{"formula": "ZrNiGe2", "sg": "P4/nmm", "xc": "HSE06", "calculated energy gap [eV]": 0.0}